First-principles data

Task: estimate the PBE result for In_Ca in rhombohedral lithium calcium cadmium germanide (Li₄CaCdGe₂) (R3̄m) (1-in-4 replacement).
Answer: lattice constant a 4.622 Å, lattice constant c 22.89 Å, mean distance from the doped site to its 14 nearest neighbours 3.015 Å and change in volume per atom -1.452 %

Task: estimate the rVV10 result for Sb_Te in hexagonal ZrWS₂Te₂ (P6̄m2) (1-in-8 replacement).
Answer: lattice constant a 3.586 Å, lattice constant c 13.13 Å, mean distance from the doped site to its 3 nearest neighbours 2.815 Å and change in volume per atom -0.564 %

Task: estimate the PBE result for F_H in tetragonal molybdenum hydride (MoH) (P4₂/mmc) (dopant: F, 12.5%).
Answer: lattice constant a 3.032 Å, lattice constant c 4.413 Å, mean distance from the doped site to its 4 nearest neighbours 2.087 Å and change in volume per atom 6.682 %

Task: estimate the PBEsol result for Au3CuSn4 (C2/m).
Answer: lattice constant a 13.07 Å, lattice constant b 4.297 Å, lattice constant c 7.403 Å, density 10.91 g/cm³, mean distance to the nearest neighbour 2.716 Å and β of the conventional cell 124.2 °

Task: estimate the rev-vdW-DF2 result for orthorhombic chromium tantalum telluride (CrTaTe₄) (Pmn2₁).
Answer: lattice constant a 3.707 Å, lattice constant b 6.498 Å, lattice constant c 13.27 Å, density 7.726 g/cm³, mean distance to the nearest neighbour 2.709 Å and mean spacing of the layers 6.633 Å

Q: What does PBE give for Cd_In in a sheet of ordered In₀.₅Ga₀.₅Se (1-in-9 replacement)?
A: The lattice constant a is 3.969 Å, the height between the outermost atoms is 5.140 Å, the mean distance from the doped site to its 4 nearest neighbours is 2.654 Å and the change in area per atom is 1.206 %.

Task: estimate the rVV10 result for rhombohedral PbSiCTe (R3m).
Answer: lattice constant a 3.896 Å, lattice constant c 24.95 Å, density 5.694 g/cm³, mean distance to the nearest neighbour 2.167 Å and mean spacing of the layers 8.316 Å

Task: estimate the PBE+D3(BJ) result for NbWS2Se2 (P3m1).
Answer: lattice constant a 3.285 Å and lattice constant c 12.35 Å

Task: estimate the PBEsol result for Nb_Ta in orthorhombic tantalum oxide (Ta₂O₅) (Pbam) (1-in-8 replacement).
Answer: lattice constant a 5.690 Å, lattice constant b 11.99 Å, lattice constant c 3.569 Å, mean distance from the doped site to its 5 nearest neighbours 1.921 Å and change in volume per atom -0.049 %

Task: estimate the r2SCAN+D3(BJ) result for 2H-WS₂.
Answer: lattice constant a 3.169 Å, lattice constant c 12.40 Å, density 7.640 g/cm³, mean distance to the nearest neighbour 2.405 Å and mean spacing of the layers 6.198 Å
As measured, it has a = 3.18 Å (tungstenite) and a density of 7.5 g/cm³ (hexagonal, 298 K).

Task: estimate the PBEsol result for rhombohedral yttrium gallium oxide (YGaO₃) (R32).
Answer: lattice constant a 5.395 Å and lattice constant c 14.25 Å

Q: What does PBEsol give for hexagonal indium niobium carbide (InNbC₂) (P6₃mc)?
A: The lattice constant a is 3.530 Å and the lattice constant c is 11.27 Å.

Task: estimate the PBE result for O_P (next to 1 B) in rhombohedral Al₃B₂P₂As₃ (R3m) (1-in-6 replacement).
Answer: lattice constant a 3.672 Å, lattice constant c 46.01 Å, mean distance from the doped site to its nearest neighbour 1.638 Å and change in volume per atom -4.067 %

Q: What does PBE give for hexagonal Au₃Ag₅ intermetallic (P6̄m2)?
A: The lattice constant a is 5.852 Å and the lattice constant c is 4.824 Å.

Task: estimate the PBEsol result for Al_Si (site 5 of 11) in trigonal lead silicide (PbSi₁₁) (P3m1) (1-in-44 replacement).
Answer: lattice constant a 3.911 Å, lattice constant c 19.43 Å, mean distance from the doped site to its 4 nearest neighbours 2.414 Å and change in volume per atom 0.734 %

Task: estimate the rev-vdW-DF2 result for trigonal Si₃H (P3̄m1).
Answer: lattice constant a 3.857 Å, lattice constant c 11.28 Å, density 1.948 g/cm³, mean distance to the nearest neighbour 1.934 Å and mean spacing of the layers 11.28 Å

Q: What does PBEsol give for Ge_As in gallium arsenide (GaAs) (1-in-16 replacement)?
A: The lattice constant a is 5.691 Å, the mean distance from the doped site to its 4 nearest neighbours is 2.426 Å and the change in volume per atom is 0.069 %.

Q: What does r2SCAN give for N_O in trigonal thorium hafnium oxide (ThHf₂O₆) (P3̄1m) (dopant: N, 2.78%)?
A: The lattice constant a is 5.450 Å, the lattice constant c is 4.953 Å, the mean distance from the doped site to its 3 nearest neighbours is 2.245 Å and the change in volume per atom is 0.364 %.

Q: What does PBE give for cubic InN?
A: The lattice constant a is 5.052 Å, the density is 6.637 g/cm³, the mean distance to the nearest neighbour is 2.187 Å and the mean distance from In to its 4 nearest neighbours is 2.187 Å.
Experiment gives InN (F-43m) a = 4.98 Å (3C, 298 K) and a density of 6.97 g/cm³ (cubic, X-ray).

Q: What does PBEsol give for C_N (site 4 of 4) in monoclinic ZnMgSi₂N₄ (Pc) (1-in-16 replacement)?
A: The lattice constant a is 5.052 Å, the lattice constant b is 5.259 Å, the lattice constant c is 8.101 Å, the mean distance from the doped site to its 2 nearest neighbours is 1.815 Å and the change in volume per atom is 1.085 %.

Task: estimate the PBE result for MgLa2GeO6 (Pmm2).
Answer: lattice constant a 3.839 Å, lattice constant b 7.529 Å and lattice constant c 4.622 Å

Task: estimate the r2SCAN+D3(BJ) result for trigonal ordered MoS₁.₅Se₀.₅ (P3̄m1).
Answer: lattice constant a 3.201 Å and lattice constant c 24.99 Å

Task: estimate the PBE+D3(BJ) result for Bi_Se in monoclinic ordered SnS₁.₅Se₀.₅ (P2/m) (1-in-4 replacement).
Answer: lattice constant a 6.437 Å, lattice constant b 3.689 Å, lattice constant c 11.94 Å, mean distance from the doped site to its 3 nearest neighbours 3.044 Å and change in volume per atom 1.540 %

Task: estimate the PBE result for Pb_Ge (site 3 of 3) in trigonal zirconium cobalt germanide (ZrCo₆Ge₆) (P3̄1m) (1-in-18 replacement).
Answer: lattice constant a 5.098 Å, lattice constant c 7.841 Å, mean distance from the doped site to its 6 nearest neighbours 2.581 Å and change in volume per atom 2.170 %